{"formula": "hexagonal Zr3Rh2PdAl3(10-10) surface", "sg": "P-62m", "case": "6.2 Å film", "xc": "r²SCAN", "⟨dNN⟩ [angstrom]": 2.606, "film thickness t from the outermost nuclear positions [angstrom]": 4.687, "shortest interatomic distance d_min [angstrom]": 2.533}